Computed values

amorphous In-Ga-Zn-O (In:Ga:Zn = 1:3:2), Zn atom (bonded to 5 O; to 4 O without the defect; 2.67 Å from the defect) at interstitial H (charge +1; as a hydroxyl; nearest metals Ga at 2.3 Å, Zn at 2.4 Å, Zn at 2.4 Å, Ga at 2.7 Å and Zn at 2.7 Å); LAK on r²SCAN geometries (remark: such values missed their lab check; a learned potential made the glass); quadrupole coupling C_Q of ⁶⁷Zn: 12.7 MHz
luzonite-type Ga0.75Al0.25As, point defect Bi(Ga), atomically ordered alloy; r²SCAN; Bader charge of the Bi atom (defect charge +2): 0.62 e; Bader charge of the Bi atom (defect charge +1): 0.66 e; Bader charge of the Bi atom (defect charge 0): 0.70 e